CsHoS2 (space group P63/mmc); r²SCAN+rVV10; mean Bader basin volume V_Bader of Cs 34.4 Å³; mean Bader basin volume V_Bader of Ho 15.4 Å³; mean Bader basin volume V_Bader of S 31.4 Å³
Mg2WO5 (space group Cmcm); r2SCAN; mean Bader basin volume V_Bader of Mg 4.8 Å³; mean Bader basin volume V_Bader of W 8.7 Å³; mean Bader basin volume V_Bader of O 15.5 Å³
La2Rh9B6 (space group P6/mmm); r2SCAN; mean Bader basin volume V_Bader of La 20.3 Å³; mean Bader basin volume V_Bader of Rh 16.6 Å³; mean Bader basin volume V_Bader of B 7.6 Å³
Y4CoGa12 (space group Im-3m); r2SCAN; mean Bader basin volume V_Bader of Y 15.3 Å³; mean Bader basin volume V_Bader of Co 15.0 Å³; mean Bader basin volume V_Bader of Ga 19.4 Å³
K8Sb2Se (space group Immm); r²SCAN+rVV10; mean Bader basin volume V_Bader of K 25.5 Å³; mean Bader basin volume V_Bader of Sb 73.2 Å³; mean Bader basin volume V_Bader of Se 59.8 Å³
Gd(CN2)Cl (space group P21/m); r2SCAN; mean Bader basin volume V_Bader of Gd 15.2 Å³; mean Bader basin volume V_Bader of C 5.3 Å³; mean Bader basin volume V_Bader of N 14.4 Å³; mean Bader basin volume V_Bader of Cl 23.7 Å³
Ti8AlSb2 (space group C2/m); r2SCAN; mean Bader basin volume V_Bader of Ti 14.8 Å³; mean Bader basin volume V_Bader of Al 21.6 Å³; mean Bader basin volume V_Bader of Sb 29.5 Å³
C10H14B2Cl4N2O4Pt (space group P-1); r²SCAN+rVV10; mean Bader basin volume V_Bader of Cl 29.3 Å³
C7H5CaNO5 (space group P21/c); r²SCAN+rVV10; mean Bader basin volume V_Bader of Ca 11.9 Å³; mean Bader basin volume V_Bader of C 8.8 Å³; mean Bader basin volume V_Bader of O 17.7 Å³; mean Bader basin volume V_Bader of N 15.0 Å³; mean Bader basin volume V_Bader of H 4.8 Å³
YGe3 (space group Cmcm); r2SCAN; mean Bader basin volume V_Bader of Y 15.5 Å³; mean Bader basin volume V_Bader of Ge 22.4 Å³
IrPd3Al4 (space group P4/mmm); r2SCAN; mean Bader basin volume V_Bader of Ir 24.3 Å³; mean Bader basin volume V_Bader of Pd 21.4 Å³; mean Bader basin volume V_Bader of Al 5.9 Å³
Y2AgSn (space group Amm2); r2SCAN; mean Bader basin volume V_Bader of Y 18.0 Å³; mean Bader basin volume V_Bader of Ag 33.1 Å³; mean Bader basin volume V_Bader of Sn 37.3 Å³
Sc12Co6In (space group Im-3); r2SCAN; mean Bader basin volume V_Bader of Sc 13.9 Å³; mean Bader basin volume V_Bader of Co 24.2 Å³; mean Bader basin volume V_Bader of In 42.0 Å³
C12H8N2O4S3 (space group P-1); r²SCAN+rVV10; mean Bader basin volume V_Bader of C 10.3 Å³; mean Bader basin volume V_Bader of H 6.0 Å³; mean Bader basin volume V_Bader of O 16.0 Å³; mean Bader basin volume V_Bader of N 6.9 Å³; mean Bader basin volume V_Bader of S 24.1 Å³
C8H8O4W (space group Aea2); r²SCAN+rVV10; mean Bader basin volume V_Bader of W 12.1 Å³; mean Bader basin volume V_Bader of H 6.2 Å³; mean Bader basin volume V_Bader of C 10.4 Å³; mean Bader basin volume V_Bader of O 20.0 Å³
MgZn4Ga4 (space group I4/mmm); r2SCAN; mean Bader basin volume V_Bader of Mg 6.2 Å³; mean Bader basin volume V_Bader of Zn 15.8 Å³; mean Bader basin volume V_Bader of Ga 19.3 Å³
Ag6Au3In2 (space group C2/m); r2SCAN; mean Bader basin volume V_Bader of Ag 17.0 Å³; mean Bader basin volume V_Bader of Au 20.8 Å³; mean Bader basin volume V_Bader of In 17.0 Å³
Cd4Al6O12Te (space group I-43m); r2SCAN; mean Bader basin volume V_Bader of Cd 19.1 Å³; mean Bader basin volume V_Bader of Al 3.5 Å³; mean Bader basin volume V_Bader of O 18.1 Å³; mean Bader basin volume V_Bader of Te 47.1 Å³
ScMg2Ga (space group P4/mmm); r2SCAN; mean Bader basin volume V_Bader of Sc 14.1 Å³; mean Bader basin volume V_Bader of Mg 11.1 Å³; mean Bader basin volume V_Bader of Ga 38.9 Å³
Y2Au5Si3 (space group Cmc21); r2SCAN; mean Bader basin volume V_Bader of Y 14.7 Å³; mean Bader basin volume V_Bader of Au 22.6 Å³; mean Bader basin volume V_Bader of Si 14.8 Å³
ScHfFe2 (space group Fm-3m); r2SCAN; mean Bader basin volume V_Bader of Sc 10.5 Å³; mean Bader basin volume V_Bader of Hf 15.7 Å³; mean Bader basin volume V_Bader of Fe 18.8 Å³
Zn2In2Ga (space group P4/mbm); r2SCAN; mean Bader basin volume V_Bader of Zn 16.9 Å³; mean Bader basin volume V_Bader of In 23.2 Å³; mean Bader basin volume V_Bader of Ga 21.0 Å³
AcAg2Zn3 (space group P6/mmm); r2SCAN; mean Bader basin volume V_Bader of Ac 26.1 Å³; mean Bader basin volume V_Bader of Ag 20.5 Å³; mean Bader basin volume V_Bader of Zn 18.0 Å³
Ta2OsB2 (space group P4/mnc); r2SCAN; mean Bader basin volume V_Bader of Ta 11.7 Å³; mean Bader basin volume V_Bader of Os 17.1 Å³; mean Bader basin volume V_Bader of B 9.4 Å³
Ba8AgAs5 (space group I-4); r²SCAN+rVV10; mean Bader basin volume V_Bader of Ba 29.4 Å³; mean Bader basin volume V_Bader of Ag 40.8 Å³; mean Bader basin volume V_Bader of As 43.5 Å³
Rb2CuCl2F2 (space group I4/mmm); r²SCAN+U; mean Bader basin volume V_Bader of Rb 24.3 Å³; mean Bader basin volume V_Bader of Cu 10.2 Å³; mean Bader basin volume V_Bader of Cl 31.6 Å³; mean Bader basin volume V_Bader of F 13.9 Å³
SrPtZnSi2 (space group I-4m2); r2SCAN; mean Bader basin volume V_Bader of Sr 17.1 Å³; mean Bader basin volume V_Bader of Pt 24.3 Å³; mean Bader basin volume V_Bader of Zn 14.3 Å³; mean Bader basin volume V_Bader of Si 18.0 Å³
SrGeWO6 (space group P312); r2SCAN; mean Bader basin volume V_Bader of Sr 17.6 Å³; mean Bader basin volume V_Bader of Ge 6.1 Å³; mean Bader basin volume V_Bader of W 8.7 Å³; mean Bader basin volume V_Bader of O 14.7 Å³
SbAsO4 (space group P21/c); r2SCAN; mean Bader basin volume V_Bader of Sb 16.9 Å³; mean Bader basin volume V_Bader of As 7.9 Å³; mean Bader basin volume V_Bader of O 14.7 Å³
Ag2Cl2F (space group Cc); r2SCAN; mean Bader basin volume V_Bader of Ag 17.7 Å³; mean Bader basin volume V_Bader of Cl 25.0 Å³; mean Bader basin volume V_Bader of F 15.1 Å³
Ca5Ti2N6 (space group C2/c); r2SCAN; mean Bader basin volume V_Bader of Ca 13.6 Å³; mean Bader basin volume V_Bader of Ti 8.8 Å³; mean Bader basin volume V_Bader of N 20.3 Å³
marcasite-type RuSb2; r2SCAN; mean Bader basin volume V_Bader of Ru 18.4 Å³; mean Bader basin volume V_Bader of Sb 23.1 Å³